Task: estimate the PBEsol+SOC result for hexagonal Sr-Zn-Sn compound SrZnSn (No. 194).
Answer: plasma energy ħω_p 1.6 eV, RMS Fermi speed 0.38 ×10⁶ m/s, Allen–Dynes logarithmically averaged phonon energy 8.7 meV, coupling-weighted RMS phonon energy 10 meV, λ⟨ω²⟩ 23 meV² and phonon energy at 50% of the integrated e-ph coupling strength λ 8.7 meV

Task: estimate the r²SCAN result for trigonal strontium palladium tungsten oxide (SrPdWO₆) (No. 149) (300 K).
Answer: median phonon mean free path for heat conduction 21 nm, median vg (heat carriers) 2.4 km/s and thermal-conductivity-weighted median phonon lifetime 8.4 ps

Q: What does r²SCAN give for SrTiSi3O9 (P-6c2) (at 300 K)?
A: The single-grain lattice thermal conductivity κl (a axis, 100 nm grain) is 2.0 W/m-K, the κL along b in a single 100 nm grain is 2.0 W/m-K and the grain-interior phonon thermal conductivity parallel to c at 100 nm grain size is 3.5 W/m-K.

Q: What does PBEsol+SOC give for hexagonal scandium osmium germanide (ScOsGe) (No. 189)?
A: The superconducting gap parameter Δ is 0.024 meV, the λL is 95 nm, the coherence length is 2200 nm, the electronic heat capacity coefficient renormalised by electron-phonon coupling is 2.9 mJ/(K² mol of formula units), the total density of states at EF (spin up + spin down) is 0.30 per eV per atom and the plasma energy ħω_p is 2.4 eV.

Q: What does r2SCAN+rVV10 give for NbS2Br2 (P-1) (at 300 K)?
A: The frequency below which phonons contribute 50% of κL in 100 nm grains is 50 cm^-1 and the frequency below which phonons contribute 90% of κL in 100 nm grains is 108 cm^-1.

Task: estimate the r2SCAN+rVV10 result for orthorhombic Ca-Bi compound CaBi₂ (No. 63).
Answer: r.m.s. amplitude of vibration of calcium parallel to the a axis at 298 K 0.119 Å, Ca rms displacement from equilibrium along b, ⟨u_b²⟩^(1/2), at 298 K 0.127 Å, rms thermal displacement of Ca atoms parallel to c at 298 K 0.127 Å, r.m.s. amplitude of vibration of bismuth parallel to the a axis at 298 K 0.113 Å, Bi rms displacement from equilibrium along b, ⟨u_b²⟩^(1/2), at 298 K 0.129 Å and rms thermal displacement of Bi atoms parallel to c at 298 K 0.111 Å

Task: estimate the r²SCAN result for trigonal Al1 Ba1 H1 Si1 (No. 156) (300 K).
Answer: single-grain lattice thermal conductivity κl (a axis, 100 nm grain) 7.0 W/m-K, κL along b in a single 100 nm grain 7.0 W/m-K and grain-interior phonon thermal conductivity parallel to c at 100 nm grain size 3.4 W/m-K

Q: What does r²SCAN give for ZnGa2GeN4 (I-42m)?
A: The no is 2.357 and the n (E ∥ c) is 2.363.

Q: What does r2SCAN+SOC give for p-type transport in tetragonal copper beryllium gallium selenide (CuBe₂GaSe₄) (No. 121)?
A: The thermoelectric power at room temperature and a carrier density of 1e+18 cm⁻³ is 503 μV K⁻¹, the thermoelectric power at room temperature and a carrier density of 1e+19 cm⁻³ is 316 μV K⁻¹, the thermoelectric power at room temperature and a carrier density of 1e+20 cm⁻³ is 166 μV K⁻¹ and the thermoelectric power at room temperature and a carrier density of 1e+21 cm⁻³ is 70 μV K⁻¹.

Q: What does r²SCAN give for orthorhombic calcium zinc phosphide (Ca₂ZnP₂) (No. 36)?
A: The position of the strongest Raman peak is 159 cm^-1, the area percentage of the strongest Raman peak is 18, the differential Raman cross section per unit volume of the strongest line is 380 ×10⁻⁹ per cm per sr, the spectrally integrated Raman efficiency (all bands) is 2100 ×10⁻⁹ per cm per sr and the average electronic contribution to the dielectric constant is 8.39.

Task: estimate the r2SCAN+rVV10 result for monoclinic Ge2 Se4 Si1 (No. 14).
Answer: one-dimensional rms displacement of Ge atoms at 0 K 0.052 Å, one-dimensional rms displacement of Si atoms at 0 K 0.050 Å and one-dimensional rms displacement of Se atoms at 0 K 0.048 Å

Q: What does r2SCAN+U give for monoclinic thallium chromium fluoride (TlCrF₄) (No. 15)?
A: The r.m.s. amplitude of vibration of fluorine parallel to the a axis at 298 K is 0.128 Å, the F rms displacement from equilibrium along b, ⟨u_b²⟩^(1/2), at 298 K is 0.120 Å and the rms thermal displacement of F atoms parallel to c at 298 K is 0.129 Å.